HfNbNi in P4/nmm; HSE06; calculated VBM–CBM gap: 0.0 eV